BaSr2MgSi2O8 (space group P-3m1) by r2SCAN+rVV10 => average volume per atom 13.0 A^3/atom